| formula | symmetry | system | method | remark | shortest O-B interatomic distance [Å] | O offset from the nearest ideal B position [Å] |
|---|---|---|---|---|---|---|
| niobium diboride | P6/mmm | O in an interstitial position (Oᵢ), ground-state configuration, O adjacent to 2 B | r2SCAN | the real crystal is probably full of vacancies, unlike this ideal one | 1.41 | 1.09 |